Calculated properties

At the transition-state theory on r2SCAN+rVV10 level, the reaction [C2F3O2]* + MoCl5 → Cl* + [C2F3O2]MoCl4 at a full inhibitor layer of CF3COOH (bound by CF3COOH + NH2* → C2O2F3* + NH3; 3.4 per nm²) on amorphous Si₃N₄ surface with 4.3 NH₂ nm⁻² and 4.3 NH nm⁻² (in-plane cell area 1.16 nm², pressure of the gas 10 Pa) (remark: not checked against measurements; its edge-sharing tetrahedra may be unusually reactive; one patch of a glass that a learned potential made; the slab has a lower form; with estimated vibrations) shows a log10 of the prefactor of the reaction from the adsorbed state in s⁻¹ (400 °C) of 10.7 and a log10 of the rate constant of the reaction from the adsorbed state in s⁻¹ (400 °C) of -4.5.

At the transition-state theory on r2SCAN+rVV10 level, the reaction Ta(NMe2)5 → C10H29N5Ta* + H* (by C-H scission; Ta(NMe2)5 = pentakis(dimethylamido)tantalum) at a full inhibitor layer of acetylacetone (enol) (bound by Hacac → C5H7O2* + ½ H2; 2.5 per nm²) on clean Ru(0001) (in-plane cell area 1.57 nm², pressure of the gas 10 Pa) (remark: not checked against measurements; with estimated vibrations) shows a log10 of the prefactor of the reaction from the adsorbed state in s⁻¹ (250 °C) of 9.6 and a log10 of the rate constant of the reaction from the adsorbed state in s⁻¹ (250 °C) of -0.2.